Calculated properties

Fe3CoAl4 [P4/mmm] | DFT-PBEsol | calculated density: 6.07 g/cc | formation energy ΔEcp relative to the most competing phases: 1 meV atom⁻¹ | density of states at the Fermi energy: 0.85 per eV per atom
Er2InSe [Cmcm] | r2SCAN+rVV10 | calculated density: 8.90 g/cc | formation energy ΔEcp relative to the most competing phases: -7 meV atom⁻¹ | density of states at the Fermi energy: 0.42 per eV per atom
CdSb2Se4 [C2/m] | DFT (r2SCAN) | calculated density: 5.19 g/cc | formation energy ΔEcp relative to the most competing phases: 20 meV atom⁻¹ | cohesive energy per atom: 2.72 eV atom⁻¹
hawleyite (CdS) | r2SCAN+rVV10 | calculated density: 4.79 g/cc | formation energy ΔEcp relative to the most competing phases: -393 meV atom⁻¹ | cohesive energy per atom: 2.99 eV atom⁻¹ [measured: density = 4.82 g/cm³ (cubic); CdS (P63mc): cohesive energy = 538 kJ/mol, or 2.79 eV per atom (heats of formation)]
Ta54P [P4/mmm], no spin | DFT (r2SCAN) | calculated density: 16.37 g/cc | cohesive energy per atom: 7.87 eV atom⁻¹ | density of states at the Fermi energy: 1.126 per eV per atom
NaSi2N3 [Cmc21] | r2SCAN+rVV10 | calculated density: 3.20 g/cc | formation energy ΔEcp relative to the most competing phases: -137 meV atom⁻¹ | cohesive energy per atom: 5.47 eV atom⁻¹
Zr2BS [P63/mmc] | r2SCAN+rVV10 | calculated density: 5.69 g/cc | formation energy ΔEcp relative to the most competing phases: -38 meV atom⁻¹ | cohesive energy per atom: 6.74 eV atom⁻¹ | density of states at the Fermi energy: 0.40 per eV per atom
Ta3O2 [P4/mmm] | DFT (r2SCAN) | calculated density: 13.22 g/cc | formation energy ΔEcp relative to the most competing phases: 269 meV atom⁻¹ | cohesive energy per atom: 7.35 eV atom⁻¹ | density of states at the Fermi energy: 0.52 per eV per atom
HfS3 [P21/m] | r2SCAN+D4 | calculated density: 5.52 g/cc | formation energy ΔEcp relative to the most competing phases: -32 meV atom⁻¹ [measured: density = 5.7 g/cm³]
Cu2Al3 [P-3m1] | DFT (r2SCAN) | calculated density: 4.75 g/cc | formation energy ΔEcp relative to the most competing phases: 29 meV atom⁻¹ | cohesive energy per atom: 3.91 eV atom⁻¹ | density of states at the Fermi energy: 0.19 per eV per atom
rock-salt MgSe [Fm-3m] | r2SCAN+rVV10 | calculated density: 4.23 g/cc | formation energy ΔEcp relative to the most competing phases: -719 meV atom⁻¹ | cohesive energy per atom: 3.73 eV atom⁻¹ [measured: density = 4.2 g/cm³ (rock salt); MgSe (phase not stated): cohesive energy = 662 kJ/mol (heats of formation)]
Ca2NiTeO6 [P21/c] | r2SCAN+U | calculated density: 5.18 g/cc | formation energy ΔEcp relative to the most competing phases: -15 meV atom⁻¹
Y3InN2 [P63/mmc] | DFT (LDA) | calculated density: 6.30 g/cc | formation energy ΔEcp relative to the most competing phases: 29 meV atom⁻¹ | density of states at the Fermi energy: 0.35 per eV per atom
RuB [P-6m2] | DFT (r2SCAN) | calculated density: 9.23 g/cc | formation energy ΔEcp relative to the most competing phases: -58 meV atom⁻¹ | cohesive energy per atom: 6.58 eV atom⁻¹ | density of states at the Fermi energy: 0.25 per eV per atom
K4CdP2 [R-3m] | DFT (r2SCAN) | calculated density: 2.17 g/cc | formation energy ΔEcp relative to the most competing phases: -68 meV atom⁻¹ | cohesive energy per atom: 2.08 eV atom⁻¹
ZrPtAl [P-62m] | r2SCAN+rVV10 | calculated density: 9.85 g/cc | formation energy ΔEcp relative to the most competing phases: -70 meV atom⁻¹ | cohesive energy per atom: 6.41 eV atom⁻¹ | density of states at the Fermi energy: 0.64 per eV per atom
tetragonal SnO, no spin | DFT (r2SCAN) | calculated density: 6.25 g/cc | cohesive energy per atom: 4.41 eV atom⁻¹ [measured: SnO (P4/nmm): density = 6.45 g/cm³ (given as specific gravity); SnO (tetragonal, P4/nmm): cohesive energy = 4.3188 eV per atom (0 K)]
Y2SeS [R3m] | DFT (r2SCAN) | calculated density: 5.23 g/cc | formation energy ΔEcp relative to the most competing phases: 91 meV atom⁻¹ | cohesive energy per atom: 5.49 eV atom⁻¹ | density of states at the Fermi energy: 0.34 per eV per atom
MnFeB2 [Amm2] | DFT (r2SCAN) | calculated density: 6.62 g/cc | formation energy ΔEcp relative to the most competing phases: -13 meV atom⁻¹ | cohesive energy per atom: 5.46 eV atom⁻¹ | density of states at the Fermi energy: 0.35 per eV per atom
LaNiSn2 [Cmcm] | r2SCAN+rVV10 | calculated density: 7.77 g/cc | formation energy ΔEcp relative to the most competing phases: -25 meV atom⁻¹ | cohesive energy per atom: 4.75 eV atom⁻¹ | density of states at the Fermi energy: 0.47 per eV per atom
Ca3Bi2O [Cmcm] | r2SCAN+rVV10 | calculated density: 5.83 g/cc | formation energy ΔEcp relative to the most competing phases: 38 meV atom⁻¹ | cohesive energy per atom: 4.12 eV atom⁻¹ | density of states at the Fermi energy: 0.13 per eV per atom
Hf6C [P-31m] | DFT (r2SCAN) | calculated density: 12.74 g/cc | formation energy ΔEcp relative to the most competing phases: 51 meV atom⁻¹ | cohesive energy per atom: 6.82 eV atom⁻¹ | density of states at the Fermi energy: 0.53 per eV per atom
La2Rh2Cd [P4/mbm] | DFT (LDA) | calculated density: 9.12 g/cc | formation energy ΔEcp relative to the most competing phases: 47 meV atom⁻¹ | density of states at the Fermi energy: 0.71 per eV per atom
Heusler Ni2ZrIn | r2SCAN+rVV10 | calculated density: 8.82 g/cc | formation energy ΔEcp relative to the most competing phases: 0 meV atom⁻¹ | cohesive energy per atom: 5.06 eV atom⁻¹ | density of states at the Fermi energy: 0.79 per eV per atom